Computed values

[HSE06+D3] La3Ga5O12 (Ia-3d): ion-clamped dielectric constant = 3.77, frequency of the lowest Γ-point optical mode = 86 cm⁻¹, highest zone-centre vibrational frequency including the LO shift = 728 cm⁻¹
[r²SCAN] M'-YTaO4: lattice thermal conductivity along the most conductive direction at 300 K (BTE, r2SCAN) = 7.90 W/m·K